Relaxed structures from a DFT study of atomic I adsorbed on Si-terminated C54-TiSi2(111) precovered with 3.9 (Cp) per nm²

They can include metastable forms and reference structures, such as a clean host or a free molecule. Learned potentials proposed many of the starting structures, and made any amorphous part.

A slab (C35H35ISi64Ti32), relaxed in rev-vdW-DF2 with the first 40 atoms held:
167
Lattice="13.9682 0 0 -5.9337 13.0041 0 0 0 25" pbc="T T F"
Si 10.981 0.555 6
Si 1.509 2.181 6
Si 6.006 3.806 6
Si 10.502 5.432 6
Si 1.03 7.057 6
Si 5.526 8.683 6
Si -3.946 10.308 6
Si 0.551 11.934 6
Si 8.08 1.548 6.934
Si -1.392 3.174 6.934
Si 3.104 4.799 6.934
Si 7.601 6.425 6.934
Si -1.871 8.05 6.934
Si 2.625 9.676 6.934
Si 7.122 11.301 6.934
Si -2.35 12.927 6.934
Ti 13.449 0.798 7.256
Ti 3.977 2.423 7.256
Ti 8.473 4.049 7.256
Ti -0.999 5.674 7.256
Ti 3.498 7.3 7.256
Ti 7.994 8.925 7.256
Ti -1.478 10.551 7.256
Ti 3.019 12.176 7.256
Ti 6.051 0.165 8.19
Ti 10.548 1.791 8.19
Ti 1.076 3.416 8.19
Ti 5.572 5.042 8.19
Ti 10.068 6.667 8.19
Ti 0.597 8.293 8.19
Ti 5.093 9.918 8.19
Ti -4.379 11.544 8.19
Si 1.948 1.04 8.512
Si 6.445 2.666 8.512
Si 10.941 4.291 8.512
Si 1.469 5.917 8.512
Si 5.965 7.542 8.512
Si -3.506 9.168 8.512
Si 0.99 10.793 8.512
Si 5.486 12.419 8.512
Si 8.488 0.456 9.437
Si 13.007 2.058 9.432
Si 3.05 8.586 9.447
Si 3.496 3.718 9.45
Si 8.035 5.324 9.47
Si -1.474 6.965 9.475
Si 7.554 10.203 9.457
Si -1.939 11.851 9.46
Si 8.861 2.908 9.741
Si -0.642 4.538 9.707
Si 8.355 7.8 9.707
Si -1.094 9.421 9.728
Si 3.381 11.054 9.717
Si 7.879 12.659 9.721
Si 4.348 1.302 9.768
Si 3.853 6.182 9.755
Si 5.954 3.923 10.547
Si 5.453 8.804 10.527
Si 10.882 0.652 10.588
Si 1.466 2.29 10.573
Si 10.438 5.531 10.65
Si 1.01 7.187 10.575
Si -4.008 10.405 10.585
Si 0.476 12.049 10.578
Ti 6.839 1.524 11.148
Ti 11.357 3.128 11.07
Ti 6.281 6.417 11.099
Ti 1.398 9.682 11.111
Ti 1.849 4.779 11.175
Ti 5.874 11.284 11.155
Ti -3.599 12.889 11.194
Ti -3.095 8.031 11.289
Ti 13.281 0.827 11.89
Ti 8.423 4.104 11.945
Ti -1.124 5.709 11.922
Ti 7.954 9.016 11.887
Ti -1.543 10.603 11.894
Ti 2.874 12.277 11.882
Ti 3.388 7.385 12.007
Ti 3.902 2.456 12.053
Si 8.708 6.619 12.07
Si 4.823 0.076 12.225
Si -0.184 3.326 12.175
Si 4.304 5.018 12.204
Si -0.505 8.287 12.179
Si 3.781 9.955 12.198
Si 8.351 11.492 12.241
Si 9.361 1.714 12.265
Si 6.115 3.512 12.907
Si 5.661 8.608 12.865
Si 1.507 1.778 12.996
Si 1.068 6.556 13.028
Si -3.812 10.089 13.148
Si 11.071 0.142 13.166
Si 0.682 11.684 13.169
Si 10.61 4.267 13.283
H 8.436 4.275 13.94
I -2.658 6.772 13.999
C 7.355 4.042 14.319
H 3.653 3.39 14.457
H 2.582 8.655 14.453
C 3.307 2.391 14.716
C 2.605 7.595 14.691
H 6.769 6.181 14.764
H 7.694 1.888 14.934
H -0.858 3.065 14.916
C 1.898 2.054 14.97
H 10.482 2.559 14.981
C 1.4 6.79 14.999
C 3.721 6.831 15.033
H 4.756 7.158 14.964
H 7.782 9.092 14.951
H 3.719 10.907 15.001
C 4.081 1.308 15.128
H 5.164 1.261 15.071
C 10.906 3.572 15.105
C 6.843 5.159 15.132
H 0.129 9.199 15.068
C -4.125 10.041 15.131
C 0.24 11.45 15.123
H -0.832 11.676 15.051
C 4.963 12.801 15.14
H 1.17 2.821 15.242
C 7.334 2.873 15.228
H -4.428 11.101 15.203
C 4.654 11.367 15.311
H 10.094 0.494 15.427
H 0.478 7.243 15.379
C 8.764 9.07 15.425
C -1.627 3.579 15.49
C 0.574 10.075 15.533
C 1.913 0.763 15.617
C 1.902 5.568 15.594
C 3.278 5.594 15.598
C 3.219 0.317 15.687
C 6.277 12.976 15.801
H 12.709 0.933 15.914
C 5.713 10.757 15.925
H 1.025 0.237 15.958
H 1.268 4.765 15.958
H 3.936 4.814 15.973
C -3.027 9.651 16.042
C 1.023 12.305 16.042
H 6.919 0.385 16.065
H -2.063 10.149 16.116
H -2.399 12.376 16.121
C 10.245 4.361 16.18
H 9.176 4.548 16.242
H 5.785 9.698 16.174
C 6.718 11.754 16.228
C 6.816 3.269 16.435
C 6.526 4.68 16.378
C 9.204 8.187 16.373
C 1.505 10.12 16.533
C -1.474 4.319 16.624
H 7.659 11.542 16.736
H 8.648 7.336 16.765
C -3.42 8.561 16.767
C 1.779 11.506 16.852
H 1.976 9.263 17.016
H -0.54 4.518 17.149
C 11.194 4.801 17.052
H 6.115 5.267 17.201
H 6.649 2.629 17.301
H -2.813 8.037 17.505
H 2.487 11.845 17.607
H 11.015 5.415 17.934

A slab (C35H35ISi64Ti32), relaxed in rev-vdW-DF2 with the first 40 atoms held:
167
Lattice="13.9682 0 0 -5.9337 13.0041 0 0 0 25" pbc="T T F"
Si 10.981 0.555 6
Si 1.509 2.181 6
Si 6.006 3.806 6
Si 10.502 5.432 6
Si 1.03 7.057 6
Si 5.526 8.683 6
Si -3.946 10.308 6
Si 0.551 11.934 6
Si 8.08 1.548 6.934
Si -1.392 3.174 6.934
Si 3.104 4.799 6.934
Si 7.601 6.425 6.934
Si -1.871 8.05 6.934
Si 2.625 9.676 6.934
Si 7.122 11.301 6.934
Si -2.35 12.927 6.934
Ti 13.449 0.798 7.256
Ti 3.977 2.423 7.256
Ti 8.473 4.049 7.256
Ti -0.999 5.674 7.256
Ti 3.498 7.3 7.256
Ti 7.994 8.925 7.256
Ti -1.478 10.551 7.256
Ti 3.019 12.176 7.256
Ti 6.051 0.165 8.19
Ti 10.548 1.791 8.19
Ti 1.076 3.416 8.19
Ti 5.572 5.042 8.19
Ti 10.068 6.667 8.19
Ti 0.597 8.293 8.19
Ti 5.093 9.918 8.19
Ti -4.379 11.544 8.19
Si 1.948 1.04 8.512
Si 6.445 2.666 8.512
Si 10.941 4.291 8.512
Si 1.469 5.917 8.512
Si 5.965 7.542 8.512
Si -3.506 9.168 8.512
Si 0.99 10.793 8.512
Si 5.486 12.419 8.512
Si 8.489 0.456 9.437
Si 13.007 2.057 9.432
Si 3.05 8.586 9.446
Si 3.496 3.718 9.451
Si 8.036 5.323 9.471
Si -1.474 6.965 9.475
Si 7.554 10.202 9.457
Si -1.94 11.85 9.46
Si 8.86 2.908 9.741
Si -0.642 4.538 9.706
Si 8.355 7.799 9.708
Si -1.093 9.422 9.728
Si 3.381 11.053 9.718
Si 7.879 12.659 9.723
Si 4.348 1.301 9.767
Si 3.854 6.181 9.755
Si 5.953 3.923 10.546
Si 5.454 8.804 10.528
Si 10.883 0.651 10.588
Si 1.465 2.289 10.571
Si 10.437 5.531 10.65
Si 1.01 7.185 10.575
Si -4.008 10.405 10.587
Si 0.477 12.047 10.579
Ti 6.839 1.524 11.146
Ti 11.357 3.128 11.068
Ti 6.281 6.415 11.1
Ti 1.397 9.68 11.111
Ti 1.85 4.777 11.176
Ti 5.874 11.282 11.155
Ti -3.599 12.889 11.194
Ti -3.095 8.03 11.29
Ti 13.282 0.826 11.892
Ti 8.428 4.102 11.947
Ti -1.125 5.71 11.92
Ti 7.953 9.015 11.888
Ti -1.545 10.602 11.896
Ti 2.873 12.275 11.882
Ti 3.906 2.455 12.049
Ti 3.387 7.383 12.007
Si 8.708 6.617 12.072
Si 4.826 0.073 12.226
Si -0.187 3.326 12.174
Si 4.304 5.016 12.207
Si -0.506 8.286 12.177
Si 3.78 9.954 12.199
Si 8.352 11.491 12.242
Si 9.363 1.711 12.264
Si 6.117 3.512 12.903
Si 5.659 8.606 12.867
Si 1.511 1.788 12.994
Si 1.066 6.556 13.027
Si 11.07 0.134 13.166
Si -3.813 10.086 13.152
Si 0.682 11.673 13.171
Si 10.616 4.269 13.284
H 8.437 4.26 13.946
I -2.658 6.772 13.999
C 7.355 4.028 14.321
H 3.706 3.361 14.474
H 2.591 8.645 14.451
C 3.337 2.368 14.726
C 2.608 7.584 14.688
H 6.779 6.164 14.789
H 7.674 1.863 14.907
H -0.805 3.172 14.923
H 7.773 9.071 14.94
C 1.919 2.057 14.964
H 10.561 2.538 14.965
C 1.396 6.789 14.998
C 3.718 6.812 15.031
H 4.755 7.13 14.962
H 3.763 10.873 15.011
H 5.168 1.2 15.085
C 4.085 1.268 15.134
C 10.936 3.569 15.102
C 6.842 5.136 15.144
H 0.067 9.196 15.067
C -4.14 10.029 15.133
C 0.255 11.443 15.129
H -0.81 11.704 15.07
C 4.962 12.796 15.14
H 1.207 2.836 15.241
C 7.318 2.846 15.213
H -4.45 11.086 15.208
C 4.685 11.357 15.323
H 10.076 0.472 15.42
H 0.478 7.251 15.375
C 8.752 9.052 15.419
C -1.602 3.643 15.495
C 0.544 10.055 15.532
C 1.904 0.76 15.6
C 1.889 5.565 15.595
C 3.265 5.58 15.6
C 3.2 0.288 15.676
C 12.201 0.003 15.808
H 1.002 0.247 15.926
H 12.679 0.975 15.914
H 1.249 4.769 15.964
H 3.917 4.796 15.977
C -3.045 9.641 16.049
C 5.751 10.777 15.951
C 1.071 12.267 16.047
H 7.007 0.348 16.073
H -2.082 10.142 16.128
H -2.44 12.336 16.103
C 10.231 4.32 16.176
H 9.154 4.453 16.236
H 5.846 9.723 16.213
C 6.732 11.799 16.252
C 6.789 3.228 16.419
C 6.509 4.642 16.38
C 9.192 8.168 16.366
C 1.478 10.066 16.53
C -1.49 4.387 16.631
H 8.638 7.312 16.752
C -3.437 8.547 16.768
H 7.673 11.612 16.77
C 1.801 11.44 16.852
H 1.919 9.192 17.01
C 11.153 4.803 17.054
H -0.57 4.634 17.16
H 6.093 5.22 17.206
H 6.608 2.578 17.275
H -2.832 8.023 17.508
H 2.523 11.752 17.606
H 10.94 5.404 17.937

A slab (C35H35ISi64Ti32), relaxed in rev-vdW-DF2 with the first 40 atoms held:
167
Lattice="13.9682 0 0 -5.9337 13.0041 0 0 0 25" pbc="T T F"
Si 10.981 0.555 6
Si 1.509 2.181 6
Si 6.006 3.806 6
Si 10.502 5.432 6
Si 1.03 7.057 6
Si 5.526 8.683 6
Si -3.946 10.308 6
Si 0.551 11.934 6
Si 8.08 1.548 6.934
Si -1.392 3.174 6.934
Si 3.104 4.799 6.934
Si 7.601 6.425 6.934
Si -1.871 8.05 6.934
Si 2.625 9.676 6.934
Si 7.122 11.301 6.934
Si -2.35 12.927 6.934
Ti 13.449 0.798 7.256
Ti 3.977 2.423 7.256
Ti 8.473 4.049 7.256
Ti -0.999 5.674 7.256
Ti 3.498 7.3 7.256
Ti 7.994 8.925 7.256
Ti -1.478 10.551 7.256
Ti 3.019 12.176 7.256
Ti 6.051 0.165 8.19
Ti 10.548 1.791 8.19
Ti 1.076 3.416 8.19
Ti 5.572 5.042 8.19
Ti 10.068 6.667 8.19
Ti 0.597 8.293 8.19
Ti 5.093 9.918 8.19
Ti -4.379 11.544 8.19
Si 1.948 1.04 8.512
Si 6.445 2.666 8.512
Si 10.941 4.291 8.512
Si 1.469 5.917 8.512
Si 5.965 7.542 8.512
Si -3.506 9.168 8.512
Si 0.99 10.793 8.512
Si 5.486 12.419 8.512
Si 8.49 0.453 9.442
Si 13.008 2.057 9.427
Si 3.047 8.584 9.444
Si 7.555 10.2 9.45
Si 3.495 3.715 9.452
Si 8.038 5.319 9.473
Si -1.474 6.97 9.472
Si -1.942 11.85 9.463
Si 8.858 2.904 9.746
Si -0.646 4.542 9.697
Si 8.356 7.799 9.706
Si -1.096 9.426 9.726
Si 3.386 11.052 9.724
Si 7.874 12.66 9.72
Si 4.351 1.301 9.769
Si 3.851 6.177 9.754
Si 5.954 3.917 10.544
Si 5.452 8.798 10.525
Si 10.887 0.65 10.608
Si 1.46 2.286 10.566
Si 10.437 5.542 10.641
Si 1.007 7.181 10.576
Si -4.016 10.409 10.59
Si 0.479 12.049 10.581
Ti 11.347 3.142 11.027
Ti 6.277 6.407 11.101
Ti 1.401 9.679 11.111
Ti 5.87 11.267 11.116
Ti 6.848 1.525 11.155
Ti 1.848 4.771 11.177
Ti -3.605 12.893 11.202
Ti -3.103 8.038 11.285
Ti 13.266 0.835 11.895
Ti -1.129 5.726 11.907
Ti 7.943 9.015 11.88
Ti -1.558 10.601 11.898
Ti 2.881 12.264 11.902
Ti 3.906 2.451 12.046
Ti 8.462 4.088 11.965
Ti 3.377 7.374 12.006
Si 8.703 6.613 12.068
Si 4.833 0.071 12.233
Si -0.21 3.333 12.158
Si 4.302 5.011 12.215
Si -0.505 8.29 12.169
Si 3.788 9.943 12.207
Si 8.339 11.494 12.233
Si 9.409 1.694 12.308
Si 6.124 3.532 12.901
Si 5.656 8.565 12.857
Si 1.496 1.816 12.989
Si 1.063 6.546 13.029
Si 11.113 0.093 13.206
Si -3.833 10.095 13.166
Si 0.668 11.627 13.163
Si 10.676 4.303 13.279
H 8.462 4.198 13.978
I -2.683 6.833 13.961
C 7.37 4.011 14.331
H 2.617 8.623 14.409
H 3.719 3.349 14.537
C 3.322 2.358 14.748
C 2.626 7.563 14.652
H 7.535 1.812 14.845
H 11.234 2.543 14.834
H 3.831 11.753 14.839
H -0.506 4.012 14.883
H 6.912 6.162 14.859
H 4.772 7.097 14.936
H 6.253 10.577 14.91
C 1.896 2.07 14.958
C 11.23 3.631 15.04
C 1.409 6.79 14.999
C 3.732 6.791 15.013
H 7.74 8.966 14.958
C 4.774 12.296 14.997
H 5.122 1.135 15.087
C 4.039 1.223 15.117
H -0.172 9.226 15.138
C -4.205 10.003 15.148
C 0.342 11.431 15.143
H 1.182 2.843 15.25
C 7.24 2.804 15.183
C 6.906 5.121 15.18
H -4.553 11.048 15.229
H -0.677 11.839 15.165
H 0.5 7.278 15.363
C 8.72 8.991 15.435
C 5.953 11.505 15.39
C 1.84 0.745 15.531
C -1.412 4.134 15.473
C 0.456 10.015 15.548
C 3.125 0.238 15.598
C 1.895 5.584 15.639
C 3.272 5.585 15.627
H 0.915 0.245 15.814
C 10.682 0.421 15.945
H 7.446 0.2 15.981
H 9.899 1.176 15.985
H 3.918 4.81 16.03
C 1.336 12.132 15.985
H -2.543 12.257 15.97
C 10.317 4.049 16.138
H 1.258 4.812 16.063
C -3.098 9.647 16.064
H -2.152 10.177 16.144
H 9.257 3.81 16.187
C 6.71 3.18 16.392
C 6.522 4.61 16.394
C 9.188 8.119 16.38
C 6.596 12.154 16.412
C 1.454 9.899 16.475
C 11.789 0.345 16.75
C -1.548 4.802 16.655
C 2.002 11.212 16.743
H 8.663 7.245 16.764
C -3.451 8.537 16.778
H 1.795 8.976 16.944
H 7.504 11.813 16.91
C 11.029 4.749 17.065
H 6.468 2.513 17.219
H 6.129 5.187 17.23
H -0.755 5.308 17.206
H 2.825 11.422 17.426
H 12.067 1.065 17.519
H -2.828 8.027 17.514
H 10.627 5.197 17.974

A slab (C35H35ISi64Ti32), relaxed in rev-vdW-DF2 with the first 40 atoms held:
167
Lattice="13.9682 0 0 -5.9337 13.0041 0 0 0 25" pbc="T T F"
Si 10.981 0.555 6
Si 1.509 2.181 6
Si 6.006 3.806 6
Si 10.502 5.432 6
Si 1.03 7.057 6
Si 5.526 8.683 6
Si -3.946 10.308 6
Si 0.551 11.934 6
Si 8.08 1.548 6.934
Si -1.392 3.174 6.934
Si 3.104 4.799 6.934
Si 7.601 6.425 6.934
Si -1.871 8.05 6.934
Si 2.625 9.676 6.934
Si 7.122 11.301 6.934
Si -2.35 12.927 6.934
Ti 13.449 0.798 7.256
Ti 3.977 2.423 7.256
Ti 8.473 4.049 7.256
Ti -0.999 5.674 7.256
Ti 3.498 7.3 7.256
Ti 7.994 8.925 7.256
Ti -1.478 10.551 7.256
Ti 3.019 12.176 7.256
Ti 6.051 0.165 8.19
Ti 10.548 1.791 8.19
Ti 1.076 3.416 8.19
Ti 5.572 5.042 8.19
Ti 10.068 6.667 8.19
Ti 0.597 8.293 8.19
Ti 5.093 9.918 8.19
Ti -4.379 11.544 8.19
Si 1.948 1.04 8.512
Si 6.445 2.666 8.512
Si 10.941 4.291 8.512
Si 1.469 5.917 8.512
Si 5.965 7.542 8.512
Si -3.506 9.168 8.512
Si 0.99 10.793 8.512
Si 5.486 12.419 8.512
Si 8.491 0.453 9.442
Si 13.008 2.058 9.426
Si 3.047 8.584 9.444
Si 7.556 10.2 9.45
Si 3.495 3.715 9.452
Si 8.038 5.319 9.473
Si -1.474 6.97 9.472
Si -1.942 11.85 9.463
Si 8.858 2.903 9.747
Si -0.646 4.542 9.697
Si 8.356 7.799 9.706
Si -1.096 9.427 9.727
Si 3.386 11.051 9.723
Si 7.873 12.66 9.718
Si 4.35 1.302 9.77
Si 3.852 6.177 9.754
Si 5.954 3.916 10.544
Si 5.452 8.798 10.524
Si 10.886 0.65 10.608
Si 1.46 2.288 10.565
Si 10.436 5.542 10.642
Si 1.007 7.182 10.575
Si -4.015 10.409 10.591
Si 0.479 12.049 10.579
Ti 11.347 3.142 11.028
Ti 6.277 6.407 11.102
Ti 1.402 9.679 11.112
Ti 5.871 11.268 11.115
Ti 6.849 1.523 11.157
Ti 1.848 4.772 11.177
Ti -3.606 12.894 11.2
Ti -3.104 8.037 11.284
Ti 13.267 0.837 11.892
Ti -1.129 5.727 11.907
Ti 7.943 9.015 11.88
Ti -1.559 10.6 11.9
Ti 2.883 12.265 11.899
Ti 3.904 2.451 12.05
Ti 8.462 4.086 11.967
Ti 3.378 7.375 12.005
Si 8.703 6.612 12.068
Si 4.833 0.069 12.233
Si -0.21 3.334 12.158
Si 4.302 5.012 12.215
Si -0.507 8.291 12.168
Si 3.789 9.944 12.208
Si 8.339 11.495 12.23
Si 9.411 1.693 12.312
Si 6.122 3.532 12.902
Si 5.656 8.564 12.856
Si 1.494 1.819 12.989
Si 1.063 6.551 13.026
Si 11.12 0.093 13.206
Si -3.835 10.096 13.169
Si 0.67 11.62 13.156
Si 10.675 4.305 13.281
H 8.456 4.191 13.985
I -2.682 6.834 13.962
C 7.365 4.001 14.338
H 2.606 8.643 14.409
H 3.682 3.38 14.542
C 3.303 2.38 14.741
C 2.618 7.584 14.655
H 7.53 1.801 14.848
H 11.241 2.543 14.829
H -0.506 4.024 14.883
H 6.901 6.15 14.871
H 7.738 8.931 14.935
H 6.291 10.575 14.89
H 3.873 11.754 14.857
H 5.126 1.181 15.047
C 1.884 2.065 14.962
C 11.232 3.63 15.04
C 1.4 6.808 14.994
C 3.724 6.816 15.022
H 4.764 7.125 14.951
C 4.818 12.298 15.003
C 4.042 1.249 15.084
C -4.223 9.998 15.149
C 0.39 11.456 15.144
C 7.237 2.793 15.187
C 6.899 5.108 15.189
H -0.283 9.291 15.182
H -4.587 11.038 15.226
H -0.594 11.942 15.189
H 1.157 2.822 15.264
H 0.489 7.297 15.351
C 8.712 8.97 15.423
C 5.997 11.499 15.382
C 1.855 0.732 15.514
C -1.413 4.137 15.474
C 3.147 0.242 15.557
C 1.886 5.603 15.637
C 3.263 5.608 15.633
C 0.402 10.041 15.573
H 0.941 0.213 15.798
H 7.645 0.141 15.927
H -2.503 12.257 15.903
C 10.734 0.414 15.964
H 9.956 1.173 16.016
H 3.91 4.834 16.038
C 1.45 12.092 15.958
C 10.316 4.04 16.138
H 1.25 4.826 16.053
C -3.123 9.657 16.077
H 9.258 3.796 16.186
H -2.188 10.204 16.173
C 6.707 3.165 16.397
C 6.516 4.594 16.402
C 9.183 8.104 16.371
C 6.644 12.133 16.41
C 1.397 9.867 16.493
C -1.553 4.801 16.657
H 8.666 7.221 16.748
C 2.05 11.138 16.728
C 11.843 0.324 16.764
C -3.467 8.54 16.786
H 7.551 11.782 16.903
H 1.672 8.93 16.977
C 11.025 4.741 17.067
H 6.465 2.494 17.221
H 6.121 5.169 17.24
H -0.762 5.309 17.211
H 2.895 11.297 17.398
H 12.126 1.033 17.542
H -2.846 8.04 17.528
H 10.62 5.184 17.977

A slab (C35H35Si64Ti32), relaxed in rev-vdW-DF2 with the first 40 atoms held:
166
Lattice="13.9682 0 0 -5.9337 13.0041 0 0 0 25" pbc="T T F"
Si 10.981 0.555 6
Si 1.509 2.181 6
Si 6.006 3.806 6
Si 10.502 5.432 6
Si 1.03 7.057 6
Si 5.526 8.683 6
Si -3.946 10.308 6
Si 0.551 11.934 6
Si 8.08 1.548 6.934
Si -1.392 3.174 6.934
Si 3.104 4.799 6.934
Si 7.601 6.425 6.934
Si -1.871 8.05 6.934
Si 2.625 9.676 6.934
Si 7.122 11.301 6.934
Si -2.35 12.927 6.934
Ti 13.449 0.798 7.256
Ti 3.977 2.423 7.256
Ti 8.473 4.049 7.256
Ti -0.999 5.674 7.256
Ti 3.498 7.3 7.256
Ti 7.994 8.925 7.256
Ti -1.478 10.551 7.256
Ti 3.019 12.176 7.256
Ti 6.051 0.165 8.19
Ti 10.548 1.791 8.19
Ti 1.076 3.416 8.19
Ti 5.572 5.042 8.19
Ti 10.068 6.667 8.19
Ti 0.597 8.293 8.19
Ti 5.093 9.918 8.19
Ti -4.379 11.544 8.19
Si 1.948 1.04 8.512
Si 6.445 2.666 8.512
Si 10.941 4.291 8.512
Si 1.469 5.917 8.512
Si 5.965 7.542 8.512
Si -3.506 9.168 8.512
Si 0.99 10.793 8.512
Si 5.486 12.419 8.512
Si 8.491 0.455 9.44
Si 12.983 2.069 9.438
Si 3.502 3.718 9.45
Si 8.028 5.327 9.455
Si -1.461 6.96 9.453
Si 3.039 8.586 9.462
Si 7.559 10.197 9.462
Si -1.937 11.849 9.461
Si 8.849 2.905 9.731
Si -0.638 4.534 9.702
Si 8.369 7.789 9.739
Si -1.098 9.412 9.726
Si 3.387 11.049 9.729
Si 7.87 12.666 9.716
Si 4.345 1.306 9.773
Si 3.863 6.181 9.759
Si 5.451 8.781 10.535
Si -4.014 10.42 10.544
Si 10.877 0.657 10.602
Si 1.458 2.288 10.574
Si 5.985 3.929 10.55
Si 10.431 5.56 10.589
Si 0.973 7.185 10.59
Si 0.477 12.039 10.581
Ti 6.836 1.513 11.142
Ti 11.31 3.155 11.082
Ti 6.362 6.399 11.148
Ti 5.863 11.27 11.13
Ti 1.849 4.777 11.168
Ti -3.104 8.055 11.185
Ti 1.373 9.663 11.155
Ti -3.606 12.889 11.195
Ti 13.246 0.844 11.888
Ti 8.455 4.109 11.927
Ti -1.099 5.727 11.876
Ti 7.996 8.988 11.94
Ti -1.521 10.607 11.887
Ti 2.875 12.27 11.889
Ti 3.397 7.377 12.014
Ti 3.885 2.459 12.066
Si 4.815 0.083 12.227
Si -0.203 3.336 12.167
Si 4.337 5.016 12.199
Si 3.78 9.951 12.233
Si 8.3 11.517 12.212
Si 9.354 1.712 12.268
Si 8.898 6.603 12.258
Si -0.61 8.224 12.261
Si 6.143 3.491 12.908
Si 5.672 8.588 12.865
Si 1.473 1.759 12.989
Si 1.09 6.584 13.034
Si -3.826 10.183 13.037
Si 10.684 5.005 13.106
Si 11.073 0.173 13.191
Si 0.673 11.715 13.176
H 8.484 4.146 13.966
C 7.425 3.913 14.342
H 3.474 3.467 14.427
H 2.706 8.597 14.448
H 11.13 3.186 14.51
C 3.194 2.444 14.671
H -0.546 4.527 14.718
C 2.697 7.538 14.697
H 6.747 6.022 14.807
H 7.821 1.756 14.939
C 11.173 4.224 14.899
C 4.044 1.399 15.039
H 5.127 1.426 14.966
C 1.814 2.021 14.968
C 1.473 6.761 15.017
C 3.796 6.759 15.048
H 4.836 7.068 14.971
H 0.629 9.194 14.952
H 5.785 10.546 14.966
H 3.685 12.228 15
C 4.734 12.551 15.05
C 8.845 9.103 15.149
H 7.804 9.41 15.068
C -3.978 10.011 15.061
H -0.833 11.423 15.091
C 0.262 11.403 15.136
H 1.023 2.721 15.249
C 7.434 2.73 15.235
C 6.878 5.005 15.172
C -1.432 4.604 15.349
H 0.571 7.24 15.411
C 9.328 7.824 15.372
C -2.806 9.187 15.354
H -1.782 9.55 15.416
C 0.911 10.121 15.439
H -4.055 11.052 15.388
C 5.76 11.553 15.379
H 8.73 6.919 15.471
C -3.212 7.878 15.479
C 3.258 0.349 15.601
C 1.927 0.721 15.58
C 1.955 5.54 15.634
C 3.331 5.543 15.639
H -2.557 7.023 15.628
H 1.075 0.142 15.93
C 11.005 0.725 15.871
H 10.412 1.636 15.927
H 1.315 4.757 16.033
H 3.974 4.76 16.032
H -2.286 12.421 16.004
C 0.917 12.372 16.031
H 6.568 0.41 16.126
H 9.26 4.25 16.146
C 10.324 4.456 16.086
C 6.663 12.122 16.241
C 1.915 10.334 16.346
C 6.908 3.099 16.445
C 6.569 4.502 16.407
C 12.176 0.467 16.539
C -1.494 5.033 16.644
H 7.546 11.63 16.649
H 2.611 9.587 16.727
C 1.909 11.73 16.722
C 11.102 4.937 17.101
H 12.701 1.165 17.192
H 6.131 5.062 17.233
H -0.662 5.396 17.247
H 6.765 2.447 17.307
H 2.597 12.189 17.431
H 10.754 5.212 18.096
